Formula & Space group & Theory & K0 [GPa] & observed \\
\hline
orthorhombic FeAs2 & Pnnm & PET-MAD-S 1.6 (machine-learned potential) & 137 & - \\
cubic Cs2MnCl6 & Fm-3m & DFT-PBEsol & 12 & - \\
Cs2SnI6 & Fm-3m & MACE-MPA-0 (machine-learned potential) & 9 & - \\
PdSeS & P21/c & rVV10 & 44 & - \\
tetragonal Zr2Ge2PI & P4mm & PET-MAD-S 1.6 (machine-learned potential) & 46 & - \\
SnGeSi6 & R3m & GFN1-xTB (tight binding) & 82 & - \\
w-BN & P63mc & DFT-PBEsol & 387 & bulk modulus 410 GPa (wurtzite) \\
Zr3Si3N8 & R-3m & PET-OMat-S (machine-learned potential) & 210 & - \\